Simulation summary

Q: What does r²SCAN give for a sheet of 1T-PtSe2 (P-3m1) (2 layers)?
A: The electron affinity χ is 4.69 eV.